Calculated properties

* CrSi2-type tantalum digermanide(0001) surface, 9.0 Å thin film: GGA-PBEsol ⟨d<sub>NN</sub>⟩ 2.608 Å, film thickness t from the outermost nuclear positions 7.098 Å, closest atom–atom distance 2.558 Å
* BeNi, (110)-oriented film, ca. 11 Å thick, outermost beryllium exchanged for titanium: GGA-PBEsol ⟨d<sub>NN</sub>⟩ 2.242 Å, distance between the outermost atomic planes 10.49 Å, nearest-neighbor distance between a substituted site and the rest of the film 2.370 Å
* orthorhombic iron tetraboride(010) surface, 7.9 Å thin film: GGA-PBEsol (remark: doubtful) ⟨d<sub>NN</sub>⟩ 1.740 Å, film thickness t from the outermost nuclear positions 7.320 Å, closest atom–atom distance 1.626 Å
* B31 nickel monosilicide(001) surface, 11.1 Å thin film: GGA-PBEsol ⟨d<sub>NN</sub>⟩ 2.261 Å, film thickness t from the outermost nuclear positions 9.716 Å, closest atom–atom distance 2.230 Å